Task: estimate the TASK result for a Si vacancy near the SiO2/4H-SiC interface on the polar faces (model 4) (in 4H-SiC, 1.3 Å from C-face SiO2/4H-SiC(000-1) interface 2, site coordinated by 4 C) (remark: one site in one model; the defect moves or rebonds away from this site; includes a wider rearrangement of the stack; not converged with the cell's size; the same calculation in HSE06 missed its lab check).
Answer: transition level above valence band of 4H-SiC (+2/+1) 0.97 eV and transition level above valence band of 4H-SiC (+1/-1) 2.30 eV